Computed values

Within r2SCAN, a nearest-neighbor Cd(Ga)–Si(Ga) pair in GaN (gallium(III) nitride) (charge 0, C1 symmetry, local vibrational mode: the 5th highest of 10 found about its light atoms, mostly of atoms other than the defect's Si, in a phonon gap) (remark: the defect has a further local mode, which wasn't calculated) is found to have a share of the mode's kinetic energy (on a nearby N, the highest in share of 3 such) of 0.21, a share of the mode's kinetic energy (on an N 1.79 Å from the defect's Si) of 0.16, a share of the mode's kinetic energy (on a nearby N, the 2nd highest in share of 3 such) of 0.12, a share of the mode's kinetic energy (on an N 1.78 Å from the defect's Si, the higher in share of 2 such) of 0.10, a share of the mode's kinetic energy (on an N 1.73 Å from the defect's Si) of 0.05 and a share of the mode's kinetic energy (on a nearby N, the 3rd highest in share of 3 such) of 0.03.